Computed values

Q: What does optB88-vdW//rev-vdW-DF2 give for the reaction CH3CH2C(O)CHCHCCH* → CH3CHC(O)CHCHCCH* + H* on Mo(110) (remark: not checked against measurements)?
A: The reaction energy (each species adsorbed separately) is -0.29 eV.

Task: estimate the rev-vdW-DF2 result for the reaction Ru(EtCp)* + H* → Ru* + EtCpH* on Ru(0001) (EtCpH: 1-ethylcyclopentadiene) (remark: this method puts whole depositions too far uphill).
Answer: reaction energy (each species adsorbed separately) 0.73 eV